Simulation summary

3C-SiC (F-43m), aluminum-for-carbon substitution (AlC), charge state +1, 2 unpaired electrons; PBEsol (partly with r2SCAN force constants) + T-matrix (remark: not checked against measurements; the defect's scattering is probably a little low; a weak resonance can come from the cell's size; leaves out scattering by the defect's spin or reorientation; rough, as its electronic state depends on the k-points; sensitive to a small gap between the defect's levels); phonon-scattering resonance frequency f<sub>res</sub>: 4.3 THz